Cu6BrF2I3 (P31m) was studied in GGA-PBEsol, where its calculated density equals 5.804 g/cc, its average distance from each atom to its closest neighbor equals 2.265 Å, its length of lattice vector a equals 6.889 Å, its unit-cell parameter c equals 6.125 Å, its average distance from Br to its 4 nearest neighbors equals 2.452 Å and its average distance from F to its 4 nearest neighbors equals 2.207 Å.
Within r2SCAN+D3(BJ), an isolated sheet of BiSbSeTe2 (Pm) (2 ML) is found to have a calculated Eg (direct) of 0.607 eV.